DFT results

* cubic boron nitride, C–O defect pair (C_N–O_N), charge +1, spin 1/2, about C1 symmetry, nucleus: B with 3 N at 1.56 to 1.59 Å and 1 C at 1.57 Å, 1.57 Å from the atom with the most spin: PBEsol on HSE06 geometries ¹¹B Fermi contact term A_iso -6.44 MHz, b(¹¹B) (A∥ = a + 2b) 1.40 MHz, boron-11 quadrupole coupling constant (QCC) -1.28 MHz, site spin magnetisation (Voronoi-cell integration) 0.006 electrons